Simulation summary

With PBEsol ΔSCF on r2SCAN+rVV10 geometries, we obtain for a Sn atom (in C6H18N3Sn; bonded to 3 N, and to O of the surface) of the adsorbed product of the step O-H* + Sn(NMe2)4 → O-Sn(NMe2)3* + HNMe2 on silicon (100) surface (2×1) whose dimers each carry one hydrogen atom and one OH group, with all the groups on the same side of the row (surface coverage 0.85 nm⁻²) (remark: not checked against measurements; the surface is metastable, as it has a lower form; the product may have lower forms; less sure, as electrons probably drifted into a level that the hole pulls down) a core-level Sn 3d5/2 binding-energy shift relative to Sn bonded to 4 N in gaseous Sn(NMe2)4 of -0.12 eV.

With r2SCAN ΔSCF on r2SCAN+rVV10 geometries, we obtain for a Sn atom (bonded to 4 Cl, and to O of the surface) of intact adsorbed SnCl4 on α-cristobalite SiO<sub>2</sub>(101) with OSiMe3 and OH coverages of 2.4 and 2.4 nm⁻² (surface coverage 0.61 nm⁻²) (remark: not checked against measurements; one of several forms of this termination; less sure, as electrons probably drifted into a level that the hole pulls down) a Sn 3d5/2 BE shift from Sn with 4 bonded Cl neighbors in SnCl<sub>4</sub> vapor of -1.75 eV and a Sn 3d5/2 BE shift due to final-state effects, referenced to Sn with 4 bonded Cl neighbors in SnCl<sub>4</sub> vapor of -0.93 eV.